Calculated properties

formula, case, functional, remark, "shortest interfacial Cl–Nb bond, adsorbate Cl to surface Nb [Å]", shortest bond from adsorbate Si to surface Si [Å], longest Cl-Si bond length in the adsorbate [Å], r(Si–H) within the adsorbate [Å]
SiHCl2 adsorbate on Si-terminated NbSi2(10-12) bearing 6.5 Br atoms nm⁻², 1.53 nm² cell, rev-vdW-DF2, the surface itself rearranges, 2.77, 2.31, 2.13, 1.49